Computed values

crystal	symmetry	system	functional	remark	result
NiSi	Pnma	interstitial Mg	r²SCAN	not checked against measurements; it pushes an atom of Ni off its site	E_sol(Mg) vs. bulk Mg 3.01 eV
InGaZnO4	P2/m	Zn antisite on the In site, Ga and Zn ordered in rows, charge 0, spin 1/2, on the In site with 6 O at a mean 2.19 Å, about C2h symmetry, nucleus: In with 6 O at 2.16 to 2.23 Å, 2.18 Å from the atom with the most spin, mean of 4 alike	r2SCAN on HSE06 geometries	the isotropic part lacks core polarization	¹¹⁵In isotropic hyperfine constant -27.6 MHz; anisotropic ¹¹⁵In hyperfine interaction constant b (A∥ = a + 2b) -0.43 MHz
polar orthorhombic (Pca21) HfO2 with Si on 6.25% of the cation sites	-	(111) film at +1% biaxial strain, one quasi-random Hf30Si2O64 cell, uniform polarization reversal with the polar and spacer layers swapping roles	DFT-LDA	not checked against measurements	ΔE_sw (switching barrier) 60.9 meV per formula unit; ΔE between final and initial polarization states, E_final − E_initial, with dopants kept on their original sites 0.0 meV per formula unit; ferroelectric polarization P_s along c, half of the total reversal 2P_s 42.4 μC/cm²
reaction Ir(C2H4)2(Cp)* → Ir(cyclo[CCHCHCHCH])(C2H4)2* + H* on Ir(211) precovered with 5.5 H per nm²	-	1.82 nm² cell	r2SCAN+rVV10//rev-vdW-DF2	the same calculation in rev-vdW-DF2 missed its lab check on clean surfaces' barriers; the clean surface's value is doubtful; it binds differently on the clean surface	ΔΔE_TS (covered − clean, each vs. gas phase) 1.37 eV
CoSi2	Fm-3m	free-standing 3.07 nm thick (111) film, 30 atomic layers, both faces Si-terminated and cut 0.77 Å above the next Co layer, with 8.2 N atoms/nm² adsorbed in an ordered layer on the top face	PBEsol on rescaled r2SCAN geometries	-	N(E_F) per atom of the conductor 0.387 states/(eV atom)
bimolecular surface reaction of Zn(C2H5)2F and MoF4 adsorbates to Mo(C2H5)F4 and Zn(C2H5)F adsorbates on the (110) face of molybdenum	-	-	rev-vdW-DF2	this method puts whole depositions too far uphill; a bond is so stretched that an adsorbate may be little more than its pieces	energy change of the surface reaction, each species adsorbed on its own 0.12 eV
polar orthorhombic (Pca21) Hf0.5Zr0.5O2 with Sn on 6.25% of the cation sites	-	(001) film at -2% biaxial strain, one quasi-random Hf15Zr15Sn2O64 cell	r2SCAN+rVV10	-	mean BEC of Sn 4.60 e; mean BEC of Hf 5.23 e; mean BEC of Zr 5.33 e; mean BEC of O -2.62 e
gaseous Zr(OH)2	-	name: dihydroxozirconium	PBE0-D3(BJ)//ωB97X-D3(BJ)	not checked against measurements; a ground state's spin is unsure	adiabatic IE 6.12 eV; electron affinity at the fixed neutral geometry 0.41 eV; EA (adiabatic) 0.45 eV
wurtzite AlN with Ca on 12.5% of the cation sites and Ge on 12.5% of the cation sites	-	stress-free, one quasi-random Al36Ca6Ge6N48 cell	r²SCAN	the same calculation in r2SCAN+rVV10 missed its lab check	thickness coupling coefficient kt² 5.7 %
orthorhombic Ta3N5	-	Y at the Ta position, on the 4c site with 6 N neighbours at a mean 2.08 Å	DD-RSH-CAM	this charge state isn't settled	distance between Y and its nearest neighbor N in the -2 charge state 2.19 Å; off-centre displacement of the Y atom at charge -2 0.01 Å
antipolar orthorhombic (Pbca) Hf0.5Zr0.5O2 with Co on 3.12% of the cation sites and compensating vacancies on 1.56% of the O sites	-	stress-free, one quasi-random Zr16Hf15CoO63 cell	r2SCAN+rVV10	-	mean Bader charge on Co atoms 1.36 e; mean Bader charge on Hf atoms 2.73 e; mean Bader charge on Zr atoms 2.69 e; mean Bader charge on O atoms -1.35 e
amorphous oxide with a metal composition of In:Ga:Zn = 5:1:3	-	O atom (bonded to 3 In at 2.10 to 2.15 Å), defect-free, quenched sample 1	r²SCAN	such values missed their lab check; a learned potential made the glass	¹⁷O quadrupole coupling constant (C_Q) 3.69 MHz; asymmetry η_Q of the quadrupole coupling tensor 0.27
substitutional Li on the Zn site at the 180° domain wall lying in the (11-20) plane of wurtzite ZnO	-	the armchair inversion boundary, charge -1, one defect per 116 Å² of wall, wall moving held flat	PBEsol on r2SCAN+rVV10 geometries	not checked against measurements; uncorrected for its images' field, which can attract the wall	barrier to the wall stepping through the defect in the more favourable direction 0.932 eV; harder-direction activation barrier for a domain-wall step across the defect 0.932 eV; overall barrier to wall passage through the defect, lower-barrier direction 0.972 eV; overall energy barrier for the domain wall to pass the defect, harder direction 0.972 eV
an isolated pair of neutral K and La atoms	-	lowest electronic state found, relative to the separate atoms	scalar-relativistic PBE0	not checked against measurements	energy relative to the separated atoms at R = 0.25 Å 10884.5 eV; energy relative to the separated atoms at R = 0.3 Å 7014.7 eV; energy relative to the separated atoms at R = 0.35 Å 4731.2 eV; energy relative to the separated atoms at R = 0.4 Å 3330.1 eV; energy relative to the separated atoms at R = 0.45 Å 2428.9 eV; energy relative to the separated atoms at R = 0.5 Å 1807.6 eV
CdHfO3 perovskite	-	stress-free, space group R3c, pseudocubic axes a ≤ b ≤ c	GGA-PBEsol	not checked against measurements	average a-axis polar displacement of hafnium atoms 0.083 Å; site-averaged Hf polar displacement δ_b 0.083 Å; average Hf polar off-centering along c 0.083 Å; ionic polarization calculated from formal charges 39.4 μC/cm²
La-doped wurtzite AlN (16.7% of cations replaced), dopants in full columns along [0001]	-	stress-free, Al40La8N48 cell	r2SCAN+rVV10	not checked against measurements	a 3.243 Å; c lattice parameter 5.187 Å
atomic carbon on Ru(10-10)	-	1.4 C atoms/nm², most stable site	rev-vdW-DF2	this method missed its lab check on pure metals	ΔE_ads(C) vs. CH4(g) − 2 H2(g) (< 0 exothermic) 1.44 eV
Pt_6 cluster on hydroxylated α-Al2O3(0001) with 15.3 bridging OH groups per nm²	-	lowest form found, unreacted with the surface	r2SCAN+rVV10	this method missed its lab check	E_b = [n E_adatom/slab − E_cluster/slab − (n − 1) E_slab]/n 1.94 eV; energy required to detach a single atom from the cluster onto the bare surface as an isolated adatom 2.88 eV; ΔE per atom relative to bulk metal 2.19 eV; mean adsorption energy per atom relative to free atoms (positive = exothermic) 3.92 eV; fragmentation energy into adsorbed clusters of 4 and 2 atoms 3.55 eV; fragmentation energy into adsorbed clusters of 3 and 3 atoms 3.53 eV
PdBe12	I4/mmm	r2SCAN structure	r²SCAN	-	ρλ along the a axis at constant λ 24.6 ×10⁻¹⁶ Ω m²; ρ₀λ product along c (constant mean free path approximation) 15.8 ×10⁻¹⁶ Ω m²; ρλ product (constant mean free path, from the direction-averaged conductivity) 20.7 ×10⁻¹⁶ Ω m²
Al2Ca	Fd-3m	off-center Cl on Al's site	GGA-PBEsol	not checked against measurements	relative formation energy of Cl (most stable site = 0) under extreme Al-rich conditions, at which a native defect forms at no energy cost 0.56 eV; relative formation energy of Cl (most stable site = 0) under extreme Ca-rich conditions, at which a native defect forms at no energy cost 0.00 eV; formation energy relative to the most stable Cl site, at the midpoint of the chemical potential range 0.00 eV
As-doped 3C-SiC (F-43m, 4.5×10²⁰ cm⁻³, 0.926% of Si sites substituted)	-	periodic array of neutral dopants, at the undoped r2SCAN lattice, no spin-orbit coupling	r²SCAN	the same calculation in HSE06 missed its lab check	optical effective mass m*_opt from rigidly filling the undoped host's conduction band with as many electrons 0.327 m_0; rigid-band unscreened plasma energy of the pristine host at equal electron density 1.38 eV
gas-phase fragmentation of the NbI5⁻ anion to NbI4⁻ and atomic iodine	-	-	ωB97M-V//ωB97X-D3(BJ)	not checked against measurements; far from the other functionals	0 K dissociation energy 1.69 eV
isolated slab with 16 metal-atom layers built from bulk P42/nmc HfO2 in the (100) orientation	-	indexed on a 3.6 × 3.6 × 5.2 Å cell, bare	r2SCAN+rVV10	the same calculation in HSE06 missed its lab check; the k-mesh can miss a band edge	ionisation potential from the bulk valence band maximum averaged over the two faces 6.20 eV
polar Pca2₁ orthorhombic ZrO2	-	(001) film at +3% biaxial strain, uniform polarization reversal with the polar and spacer layers swapping roles	GGA-PBEsol	not checked against measurements	ΔE_sw (switching barrier) 9.1 meV per formula unit; ferroelectric polarization P_s along c, half of the total reversal 2P_s 41.4 μC/cm²